Computed values

Within OFR2, orthorhombic HfTiRuIr [Cmcm, no. 63] is found to have a calculated density of 13.50 g/cm³ and a density of states at the Fermi level of 0.51 per eV per atom.
Within a search for hops corrected in HSE06 (with a learned potential, which alone relaxed some or all structures), barium tetragermanate-type BaSi4O9 [P321, no. 150] (ion: Cu, by: interstitial, directions: 1) is found to have a copper interstitial migration energy along the most favorable pathway (HSE06) of 1.30 eV.
tetragonal Pd2PBr [P-4m2, no. 115] was studied in HSE06, where its cell volume per atom equals 20.1 A^3/atom.
a trigonal V2Ag6C(0001) slab [P-3m1, no. 164] (slab: large) was studied in r2SCAN, where its DFT-r2SCAN adsorption energy of atomic oxygen equals 1.89 eV.
orthorhombic Ac5InAs4 [Cmcm, no. 63] was studied in r2SCAN+rVV10, where its net magnetic moment μ equals 0.00 μB/atom.
Within r2SCAN+rVV10, orthorhombic LiPaO3 [Cmcm, no. 63] is found to have a shear modulus G of 69 GPa and a Young's modulus E of 178 GPa.
Within r2SCAN, orthorhombic Y7NiPd2 [Cmc2_1, no. 36] is found to have a formation energy per atom of -0.45 eV/atom.
Within r2SCAN+rVV10, triclinic Sb2SeBr4 [P1, no. 1] is found to have a cell volume per atom of 31.9 A^3/atom.
Within r2SCAN, Hf12Ti35Be [Amm2] is found to have a bulk modulus B0 of 114 GPa.
Within r2SCAN, hexagonal Pd3Pt3Sn2 [P6_3/mmc, no. 194] is found to have a cell volume per atom of 16.2 A^3/atom.
RbK2NaMg6Sn2O12 [C2/m] was studied in r2SCAN, where its calculated band gap Eg equals 4.03 eV.
Within r2SCAN+rVV10, rhombohedral RbLuO2 [R-3m, no. 166] is found to have a calculated band gap Eg of 3.77 eV.
Within HSE06, CuGeSi3As3 [Pmn21] is found to have a calculated minimum direct energy gap of 0.97 eV and a calculated SOC-corrected band gap of 0.57 eV.
hexagonal Tb3H5Se2 [P6_3/mmc, no. 194] was studied in HSE06 (remark: 4f levels left out), where its calculated band gap Eg equals 1.68 eV.
tetragonal Mg2NiIn8 [P4/mmm, no. 123] was studied in r2SCAN, where its formation energy per atom equals -0.08 eV/atom.
Within r2SCAN, Ru3Nb5O16 [P1] is found to have a largest site-resolved magnetic moment of 0.48 μ_B, a magnetisation μ0M of 0.04 T, an abs(P(EF)) of 97 % and a FM stabilisation energy against the most favourable competing order of 135 meV per magnetic atom.
cubic IrAu15Al32 [Im-3m, no. 229] was studied in r2SCAN, where its bulk modulus B0 equals 120 GPa.
Within r2SCAN+rVV10, tetragonal CsYTi2O6 [P4/mmm, no. 123] is found to have a net magnetic moment μ of 0.00 μB/atom.
monoclinic NaSc6HfTa2C6Cl6 [C2/m, no. 12] was studied in r2SCAN, where its cell volume per atom equals 16.3 A^3/atom.
Within r2SCAN, orthorhombic WMo2Ni3Pd3 [Pbcm, no. 57] is found to have a formation energy per atom of -0.02 eV/atom.
Within r2SCAN, tetragonal PbCeTh2O8 [P4/mmm, no. 123] is found to have a calculated density of 9.30 g/cm³, an E_hull (compound itself excluded from the hull) of 118 meV/atom and a cohesive energy of 6.60 eV/atom.
orthorhombic AgNb2O6 [Pbcn, no. 60] was studied in r2SCAN, where its net magnetic moment μ equals 0.00 μB/atom.
Within r2SCAN, a tetragonal YCu4Al8(310) slab [I4/mmm, no. 139] is found to have a γ_surf of 1.32 J/m².
Pd8AuAl [P4/m] was studied in r2SCAN, where its calculated density equals 11.90 g/cm³, its E_hull (compound itself excluded from the hull) equals 0 meV/atom, its cohesive energy equals 4.28 eV/atom and its density of states at the Fermi level equals 0.95 per eV per atom.
trigonal Lu2Ge2Se5 [P-3m1, no. 164] was studied in r2SCAN+D4, where its formation energy per atom equals -1.16 eV/atom.
Within r2SCAN, orthorhombic RaSiTeSe2 [Pnma, no. 62] is found to have a cell volume per atom of 31.3 A^3/atom.
Within r2SCAN, LiZr3C2O2 [R-3m] is found to have a net magnetic moment μ of 0.00 μB/atom.
Within HSE06, as a correction to r2SCAN+rVV10, the (001) surface of Li3As4O12 [P-1] is found to have an IP (HSE06) of 10.51 eV and an EA (HSE06, most stable surface) of 6.01 eV.
Within r2SCAN, hexagonal MgTa5N6 [P6_3/mmc, no. 194] is found to have a cell volume per atom of 10.6 A^3/atom.
Within r2SCAN, orthorhombic Zn3CoSe4 [Pmc2_1, no. 26] is found to have a net magnetic moment μ of 0.00 μB/atom.
Within r2SCAN, SrGe [P212121] (temperature: 300) is found to have a max. principal κL (300 K, BTE, r2SCAN) of 2.03 W/m-K, an average lattice thermal conductivity κL at room temperature without isotope scattering (Boltzmann transport equation, r2SCAN) of 1.66 W/m-K, a τ_4ph⁻¹/τ_tot⁻¹ for heat-carrying modes (r2SCAN-BTE, T = 300 K) of 5.8 %, a MFP below which phonons contribute 50% of κ_lat at room temperature (r²SCAN, BTE) of 19.4 nm, an aa component of the lattice thermal conductivity tensor at room temperature (BTE with r2SCAN force constants) of 1.16 W/m-K and a κ_lat,b (300 K, BTE, r2SCAN) of 2.03 W/m-K.
triclinic Cd(NH3)4C2O4 [P-1, no. 2] was studied in derived from HSE06, and from the study of self-trapping (r2SCAN+rVV10, with the carrier's self-interaction removed), where its calculated band gap minus the self-trapped hole level depth equals 2.05 eV.